{"compound": "Ba2Cu(AsO4)2", "space_group": "P-1", "method": "r²SCAN shifted to the HSE06 gap", "threshold energy for direct absorption of 1 per micrometer [eV]": 4.18, "computed absorption edge offset above E_g [eV]": 0.03, "threshold energy for direct absorption of 10 per micrometer [eV]": 5.28, "optical absorption coefficient for vertical transitions at a wavelength of 589 nm [per μm]": 0.00, "ideal solar cell efficiency η (thickness L = 0.5 μm, direct absorption) [%]": 0.0}
{"compound": "CoNi₂Zn", "space_group": "Pmmm", "method": "r2SCAN", "ε′(633 nm)": -13, "imaginary part of the dielectric constant at a wavelength of 633 nm": 19}
{"compound": "V₃Mn₃Si₂", "space_group": "R32", "method": "r2SCAN", "Weiss constant θ [K]": -1480}
{"compound": "CsTlThBr₆", "space_group": "P3̄1c", "method": "r²SCAN+rVV10", "magnitude of C_Q(Br) [MHz]": 63.5, "highest ν_NQR(Br) [MHz]": 33.3}
{"compound": "Li₂NiPdH₆", "space_group": "Fm3̄m", "method": "r2SCAN", "minimum Ni–H interatomic distance [angstrom]": 1.59, "minimum Pd–H interatomic distance [angstrom]": 1.76, "minimum Li–H interatomic distance [angstrom]": 2.37}
{"compound": "LaMgPd4Sb2", "space_group": "R-3m", "method": "r2SCAN", "imaginary part of the interband dielectric function at 3 eV": 10, "imaginary part of the interband dielectric function at 5 eV": 7.7}
{"compound": "NaAm₅Se₈", "space_group": "I4̄", "method": "r²SCAN+rVV10", "average net Bader charge per Na atom [e]": 0.86, "average net Bader charge per Am atom [e]": 1.59, "average net Bader charge per Se atom [e]": -1.10}
{"compound": "FeV₂Se₄", "space_group": "Cm", "method": "r²SCAN + spin-orbit coupling", "magnetic anisotropy constant K [MJ/m³]": 0.084, "magnetocrystalline anisotropy energy [meV per magnetic atom]": 0.024}
{"compound": "Rb₂NaBiCl₆", "space_group": "P2₁/c", "method": "r²SCAN+rVV10", "energy above the ground-state hull [meV per atom]": 8, "atomisation energy per atom [eV/atom]": 3.22, "calculated density [g/cm^3]": 3.44, "SOC-corrected formation energy [eV/atom]": -1.850}
{"compound": "Ta₂CSe₂", "space_group": "P3̄m1", "method": "r²SCAN+rVV10", "number of electrons in occupied 5d states per Ta atom": 3.8, "number of electrons in occupied 2p states per C atom": 3.4, "occupied C 2p band centre relative to E_F [eV]": -5.07, "number of electrons in occupied 4p states per Se atom": 4.3, "occupied Se 4p band centre relative to E_F [eV]": -3.51}
{"compound": "TaNb₁₂Rh₃", "space_group": "Pmmm", "method": "r2SCAN", "product of resistivity and electron mean free path along the least favourable axis [×10⁻¹⁶ Ω m²]": 22.7}
{"compound": "K₂Np₂O₇", "space_group": "Imma", "method": "r²SCAN shifted to the HSE06 gap", "threshold energy for direct absorption of 1 per micrometer [eV]": 4.31, "computed absorption edge offset above E_g [eV]": 0.83, "threshold energy for direct absorption of 10 per micrometer [eV]": 4.54, "optical absorption coefficient for vertical transitions at a wavelength of 589 nm [per μm]": 0.00, "ideal solar cell efficiency η (thickness L = 0.5 μm, direct absorption) [%]": 0.2}
{"compound": "Ag₆Ga₅Al", "space_group": "C2/m", "method": "r2SCAN", "formation energy from the elements [eV/atom]": 0.0}
{"compound": "La₅Pt₂As", "space_group": "I4/mcm", "method": "r2SCAN", "plasma frequency ω_p [eV]": 2.06, "v_F,rms [×10⁵ m/s]": 2.66, "ρ·λ [×10⁻¹⁶ Ω m²]": 34.7, "ω_p,min [eV]": 1.37, "highest plasma frequency ω_p in any direction [eV]": 2.34, "product of resistivity and electron mean free path along the most favourable axis [×10⁻¹⁶ Ω m²]": 28.6}
{"compound": "CaLaCuSe₂S", "space_group": "Cmcm", "method": "r²SCAN shifted to the HSE06 gap", "computed absorption edge offset above E_g [eV]": 0.55, "threshold energy for direct absorption of 10 per micrometer [eV]": 3.36, "optical absorption coefficient for vertical transitions at a wavelength of 589 nm [per μm]": 0.00, "ideal solar cell efficiency η (thickness L = 0.5 μm, direct absorption) [%]": 11.2}
{"compound": "Zr₄NiPt", "space_group": "I422", "method": "r2SCAN", "elastic stiffness C11 [GPa]": 184, "elastic stiffness C12 [GPa]": 145, "elastic stiffness C13 [GPa]": 94.9, "elastic stiffness C33 [GPa]": 190, "elastic stiffness C44 [GPa]": 23.8, "elastic stiffness C66 [GPa]": 4.6}